Calculated properties

GaAlP2 in P3m1, uniaxial strain ∥ [0001]: +1%, transverse dimensions constant / r2SCAN / m_e*: 0.29 mₑ
ZrSn3S8, sheet, +1.5% in-plane uniaxial strain perpendicular to the shortest lattice vector / LDA (remark: doubtful: the differences between the cells may be largely numerical noise or rounding) / m_e*: 0.38 mₑ
CdZnGa4O8 in C2/m, (001)-plane biaxial strain: -0.5% / PBE+D3(BJ) / m_e*: 0.19 mₑ
Th2N2BrCl in P2_1/m, (001)-plane biaxial strain: +3% / r2SCAN+rVV10 / m_e*: 0.73 mₑ
rutile HfO2 in P4_2/mnm / WC / m_e*: 0.71 mₑ
SiO2 in P6_322, (11-20)-plane biaxial strain: -0.75% / PBE / m_e*: 0.56 mₑ [lab value: SiO2 (amorphous): electron mass = 0.5 m_e (film, tunnelling effective mass, thermally grown thin oxide, Fowler-Nordheim tunnelling)]
ScSr2TaO6 in Pmm2 / PBEsol (remark: doubtful) / m_e*: 0.45 mₑ
In3Ga5Se6S2 in P3m1, ε_biax = +2% in the (0001) plane, all other strains zero / rev-vdW-DF2 (remark: doubtful: the gap is so narrow that the bands may be inverted) / m_e*: 0.08 mₑ